LiTlSe2 in I-42d, (110) surface, 10.5 Å film; DFT (LDA); computed VBM–CBM gap: 1.15 eV
monoclinic Pt$_2$Y$_3$Zn$_9$ in C2/m, no. 12, neutral vacancy on the Y sublattice (V$_\text{Y}$) (next to 2 Pt and 14 Zn), 28-atom supercell, referenced to the pure elements; DFT-PBEsol (remark: doubtful: it relaxed to a cell whose proportions differ from the given one's by over 8%); E$_f$: 3.46 eV